DFT results

r2SCAN meta-GGA gives ordered Hg0.25Cd0.75S0.5Se0.5 (space group P3m1, No. 156) a lowest q = 0 optical phonon frequency ν_opt (minus sign if imaginary) of 22.81 cm-1.

r2SCAN meta-GGA gives B2 MgPd (+3% uniaxial strain along [001]) a lowest q = 0 optical phonon frequency ν_opt (minus sign if imaginary) of 243.9 cm-1.

DFT (PBE) gives InSe (space group I4/mcm) (on the lattice of InTe) a lowest q = 0 optical phonon frequency ν_opt (minus sign if imaginary) of -41.39 cm-1.

DFT-LDA predicts that BiCuOSe (space group P4/nmm, No. 129) (at 5 GPa) has a lowest q = 0 optical phonon frequency ν_opt (minus sign if imaginary) of 64.86 cm-1.